Q: What does LDA give for CuGa2Te4 (space group I-42m, No. 121) (starting space group Fmm2) (remark: without LO-TO splitting)?
A: The maximum zone-center phonon frequency (no LO-TO splitting) is 236 cm-1.

Q: What does PET-OMAD-S (machine-learned potential) give for Zr2Ta2Ge3 (space group C2/m, No. 12) (remark: without LO-TO splitting)?
A: The maximum zone-center phonon frequency (no LO-TO splitting) is 245 cm-1.

Q: What does HSE06 give for Zr3PtNiCuAl3 (space group P-6) (remark: without LO-TO splitting)?
A: The maximum zone-center phonon frequency (no LO-TO splitting) is 346 cm-1.

Q: What does MACE-MPA-0 (machine-learned potential) give for LaTeSe2O (space group P4/nmm) (remark: without LO-TO splitting)?
A: The maximum zone-center phonon frequency (no LO-TO splitting) is 414 cm-1.

Q: What does PBEsol give for Hf6Sb2As (space group P-62m, No. 189) (remark: without LO-TO splitting)?
A: The maximum zone-center phonon frequency (no LO-TO splitting) is 277 cm-1.

Q: What does MEAM (force field) give for Pt3Cu2 (space group R-3m) (remark: without LO-TO splitting)?
A: The maximum zone-center phonon frequency (no LO-TO splitting) is 169 cm-1.

Task: estimate the PET-OMat-S (machine-learned potential) result for Mo4Ru5Al (space group P4/mmm, No. 123) (remark: without LO-TO splitting).
Answer: maximum zone-center phonon frequency (no LO-TO splitting) 334 cm-1

Q: What does PBEsol give for CoCu6 (space group Fmmm, No. 69) (remark: without LO-TO splitting)?
A: The maximum zone-center phonon frequency (no LO-TO splitting) is 274 cm-1.

Task: estimate the PET-OMat-S (machine-learned potential) result for Pt2CuAl4 (space group C2/m, No. 12) (remark: without LO-TO splitting).
Answer: maximum zone-center phonon frequency (no LO-TO splitting) 341 cm-1

Task: estimate the SevenNet-l3i5 (machine-learned potential) result for Cu4Mg2SiGeS8 (space group Amm2, No. 38) (remark: without LO-TO splitting).
Answer: maximum zone-center phonon frequency (no LO-TO splitting) 480 cm-1

Q: What does MACE-MPA-0 (machine-learned potential) give for Sr2CoN2O8 (space group C2/m, No. 12) (remark: without LO-TO splitting)?
A: The maximum zone-center phonon frequency (no LO-TO splitting) is 978 cm-1.

Q: What does MACE-MPA-0 (machine-learned potential) give for MgBi2O6 (space group C2/m) (remark: without LO-TO splitting)?
A: The maximum zone-center phonon frequency (no LO-TO splitting) is 507 cm-1.

Task: estimate the HSE06 result for Nb2V3Mo (space group R-3m, No. 166) (remark: without LO-TO splitting).
Answer: maximum zone-center phonon frequency (no LO-TO splitting) 387 cm-1

Task: estimate the PET-OMat-S (machine-learned potential) result for LaEuTi2O6 (space group P4/mmm, No. 123) (remark: without LO-TO splitting).
Answer: maximum zone-center phonon frequency (no LO-TO splitting) 622 cm-1

Q: What does rVV10 give for C16H12N2O8PtS4 (space group P-1) (remark: without LO-TO splitting)?
A: The maximum zone-center phonon frequency (no LO-TO splitting) is 3156 cm-1.

Q: What does PET-OMAD-S (machine-learned potential) give for Ag3CuSe2 (space group Ibam) (remark: doubtful: it relaxed to a cell whose proportions differ from the given one's by over 8%; without LO-TO splitting)?
A: The maximum zone-center phonon frequency (no LO-TO splitting) is 229 cm-1.

Q: What does LDA give for VCrIr6 (space group P4/mmm, No. 123) (remark: without LO-TO splitting)?
A: The maximum zone-center phonon frequency (no LO-TO splitting) is 254 cm-1.

Task: estimate the PBEsol result for Mg3Ni2In2 (space group R-3m, No. 166) (remark: without LO-TO splitting).
Answer: maximum zone-center phonon frequency (no LO-TO splitting) 306 cm-1

Q: What does SevenNet-l3i5 (machine-learned potential) give for Sc6Cu2ZnAg3 (space group I4mm, No. 107) (remark: without LO-TO splitting)?
A: The maximum zone-center phonon frequency (no LO-TO splitting) is 208 cm-1.

Q: What does HSE06 give for Au2AgSn (space group R3m, No. 160) (remark: without LO-TO splitting)?
A: The maximum zone-center phonon frequency (no LO-TO splitting) is 145 cm-1.

Q: What does PET-MAD-S 1.6 (machine-learned potential) give for RaPdCl6 (space group R-3m) (remark: without LO-TO splitting)?
A: The maximum zone-center phonon frequency (no LO-TO splitting) is 302 cm-1.

Q: What does MACE-MPA-0 (machine-learned potential) give for Mg2Cd2ZnTe5 (space group Cm, No. 8) (remark: without LO-TO splitting)?
A: The maximum zone-center phonon frequency (no LO-TO splitting) is 243 cm-1.

Task: estimate the PBEsol result for MgCu2SiSSe3 (space group Cm, No. 8) (remark: without LO-TO splitting).
Answer: maximum zone-center phonon frequency (no LO-TO splitting) 457 cm-1

Task: estimate the PBEsol result for CuSi2 (space group Fm-3m) (remark: without LO-TO splitting).
Answer: maximum zone-center phonon frequency (no LO-TO splitting) 238 cm-1

Q: What does HSE06 give for Cr6GaP (space group Pm-3, No. 200) (remark: without LO-TO splitting)?
A: The maximum zone-center phonon frequency (no LO-TO splitting) is 376 cm-1.

Task: estimate the MACE-MPA-0 (machine-learned potential) result for Ag13In3 (space group Amm2, No. 38) (remark: without LO-TO splitting).
Answer: maximum zone-center phonon frequency (no LO-TO splitting) 145 cm-1

Q: What does PBEsol give for NbRuCu (space group I4mm) (remark: without LO-TO splitting)?
A: The maximum zone-center phonon frequency (no LO-TO splitting) is 243 cm-1.

Q: What does EAM (force field) give for FePt2Ni6 (space group C2/m, No. 12) (remark: without LO-TO splitting)?
A: The maximum zone-center phonon frequency (no LO-TO splitting) is 290 cm-1.

Task: estimate the LDA result for HfRuBr6 (space group P-31m) (remark: without LO-TO splitting).
Answer: maximum zone-center phonon frequency (no LO-TO splitting) 264 cm-1

Task: estimate the PET-OMat-S (machine-learned potential) result for Cd2WNbN4 (space group P-6m2) (remark: without LO-TO splitting).
Answer: maximum zone-center phonon frequency (no LO-TO splitting) 659 cm-1

Q: What does MEAM (force field) give for MnFeCoNi (space group R3m, No. 160) (remark: without LO-TO splitting)?
A: The maximum zone-center phonon frequency (no LO-TO splitting) is 276 cm-1.

Task: estimate the MACE-MPA-0 (machine-learned potential) result for PdNi2Si6 (space group I4/mmm, No. 139) (remark: without LO-TO splitting).
Answer: maximum zone-center phonon frequency (no LO-TO splitting) 321 cm-1